Compound & Space group & Theory & Remark & Result \\
\hline
TiTaV2O5N & P1, #1 & r2SCAN+U with independent particles and r2SCAN+U's gap, where absorption reaches 1 per μm & by direct transitions alone, 0.13 eV above the indirect gap & E(α = 1 μm⁻¹) 1.19 eV \\
Cu2GaAlSe4 & P2221, #17 & r²SCAN & - & shear modulus 32 GPa; E 83 GPa \\